DFT results

formula; case; theory; remark; result
pristine TiC(100); ordered monolayer of the carboxylic acid C7H6O2 (R-COOH → RCOO* + ½ H2, R = phenyl), packing density 3.06 molecules/nm², 2 per supercell; BEEF-vdW on rev-vdW-DF2 geometries; not checked against measurements; "reaction energy per molecule (from the uncoated surface and the gas, negative if favourable) -0.94 eV; work function of the uncoated surface 4.65 eV"
bare rutile SnO2(110); ordered monolayer of the carboxylic acid C3H6O2 (R-COOH → RCOO* + H*, R = ethyl, H* on a surface anion), 2.33 molecules per nm², 1 per cell; optB88-vdW on rev-vdW-DF2 geometries; "not checked against measurements; sensitive to the slab's thickness"; reaction energy per molecule (from the uncoated surface and the gas, negative if favourable) -2.76 eV
unmodified gold (111); ordered monolayer of the phosphonic acid C11H25O3P (R-PO(OH)2 → RPO3H* + ½ H2, R = undecyl), packing density 4.58 molecules/nm², 1 per supercell; r2SCAN+rVV10 on rev-vdW-DF2 geometries; "not checked against measurements; without the herringbone reconstruction"; "reaction energy per molecule (from the uncoated surface and the gas, negative if favourable) -1.46 eV; work function of the uncoated surface 5.25 eV"
bare CoSi2(111), ending in a Si-Co-Si trilayer; ordered monolayer of the amine C18H39N (R-NH2 → RNH2*, R = octadecyl), packing density 5.47 molecules/nm², 2 per supercell; optB88-vdW on rev-vdW-DF2 geometries; "not checked against measurements; not every molecule is bonded to the surface"; reaction energy per molecule (from the uncoated surface and the gas, negative if favourable) -1.36 eV
bare Pt(111); ordered monolayer of the sulfonic acid C12H26O3S (R-SO3H → RSO3* + ½ H2, R = dodecyl), 4.28 molecules per nm², 2 per cell; optB88-vdW on rev-vdW-DF2 geometries; "not checked against measurements; includes a rearrangement of the surface"; reaction energy per molecule (from the uncoated surface and the gas, negative if favourable) -1.87 eV
pristine (010) surface of β-Ga2O3; ordered monolayer of the phosphonic acid C6H7O3P (R-PO(OH)2 → RPO3H* + H*, R = phenyl, H* on a surface anion), packing density 2.91 molecules/nm², 2 per supercell; BEEF-vdW on rev-vdW-DF2 geometries; "not checked against measurements; the uncoated surface has a lower, rebuilt form; protons moved, so the layer isn't quite the equation's product; includes a rearrangement of the surface"; reaction energy per molecule (from the uncoated surface and the gas, negative if favourable) -3.39 eV
uncovered (10-10) surface of hexagonal wurtzite-type ZnO; ordered monolayer of the thiol C2H6S (R-SH → RS* + H*, R = ethyl, H* on a surface anion), packing density 2.98 molecules/nm², 1 per supercell; r2SCAN+rVV10 on rev-vdW-DF2 geometries; not checked against measurements; reaction energy per molecule (from the uncoated surface and the gas, negative if favourable) -2.18 eV
pristine TiN(100); ordered monolayer of the alcohol C12H26O (R-OH → RO* + ½ H2, R = dodecyl), packing density 3.2 molecules/nm², 2 per supercell; rev-vdW-DF2; not checked against measurements; "reaction energy per molecule (from the uncoated surface and the gas, negative if favourable) -2.23 eV; reaction energy per area (from the uncoated surface and the gas, negative if favourable) -7.1 eV/nm²; work function of the uncoated surface 3.18 eV"
bare Ir(111); ordered monolayer of the amine C12H27N (R-NH2 → RNH2*, R = dodecyl), 3.93 molecules per nm², 1 per cell; optB88-vdW on rev-vdW-DF2 geometries; "not checked against measurements; a thicker slab probably binds a little more strongly"; reaction energy per molecule (from the uncoated surface and the gas, negative if favourable) -2.52 eV
unmodified copper (110); ordered monolayer of the amine C18H39N (R-NH2 → RNH2*, R = octadecyl), packing density 3.72 molecules/nm², 1 per supercell; optB88-vdW on rev-vdW-DF2 geometries; "not checked against measurements; a thicker slab binds a little more weakly"; reaction energy per molecule (from the uncoated surface and the gas, negative if favourable) -2.84 eV
Si(111), with one OH on each top Si atom; ordered monolayer of the aminosilane C12H29NSi (O-H* + R-SiMe2(NMe2) → O-SiMe2R* + HNMe2, R = octyl), 3.13 molecules per nm², 2 per cell; r2SCAN+rVV10 on rev-vdW-DF2 geometries; "not checked against measurements; includes a rearrangement of the surface"; reaction energy per molecule (from the uncoated surface and the gas, negative if favourable) -0.95 eV
unmodified palladium (111); ordered monolayer of the thiol C8H18S (R-SH → RS* + ½ H2, R = octyl), packing density 3.81 molecules/nm², 1 per supercell; r2SCAN+rVV10 on rev-vdW-DF2 geometries; "not checked against measurements; r2SCAN+rVV10's magnetism here may be an artefact"; "reaction energy per molecule (from the uncoated surface and the gas, negative if favourable) -2.46 eV; work function of the uncoated surface 5.35 eV"
clean h-La2O3(0001) surface; ordered monolayer of the phosphonic acid C18H39O3P (R-PO(OH)2 → RPO3H* + H*, R = octadecyl, H* on a surface anion), packing density 2.99 molecules/nm², 2 per supercell; rev-vdW-DF2; "not checked against measurements; protons moved, so the layer isn't quite the equation's product; includes a rearrangement of the surface"; "reaction energy per molecule (from the uncoated surface and the gas, negative if favourable) -4.96 eV; reaction energy per area (from the uncoated surface and the gas, negative if favourable) -14.8 eV/nm²"
unmodified silver (111); ordered monolayer of the carboxylic acid C13H10O2 (R-COOH → RCOO* + ½ H2, R = biphenyl-4-yl), packing density 3.97 molecules/nm², 2 per supercell; optB88-vdW on rev-vdW-DF2 geometries; not checked against measurements; reaction energy per molecule (from the uncoated surface and the gas, negative if favourable) -1.25 eV
pristine RuAl(110); ordered monolayer of the alcohol C18H38O (R-OH → RO* + ½ H2, R = octadecyl), packing density 5.32 molecules/nm², 2 per supercell; rev-vdW-DF2; "not checked against measurements; r2SCAN+rVV10's magnetism here may be an artefact"; "reaction energy per molecule (from the uncoated surface and the gas, negative if favourable) -2.49 eV; reaction energy per area (from the uncoated surface and the gas, negative if favourable) -13.2 eV/nm²; work function of the uncoated surface 4.96 eV"
pristine GaN(10-10); ordered monolayer of C6H6O (R-OH → RO* + H*, R = phenyl, H* on a surface anion), packing density 4.06 molecules/nm², 2 per supercell; BEEF-vdW on rev-vdW-DF2 geometries; not checked against measurements; reaction energy per molecule (from the uncoated surface and the gas, negative if favourable) -2.44 eV